Calculated properties

Q: What does r²SCAN give for TmFePt6 (P4/mmm)?
A: The mass per unit volume is 18.43 g/cc, the energy relative to competing phases is 18 meV per atom and the electronic DOS g(E_F) is 0.61 per eV per atom.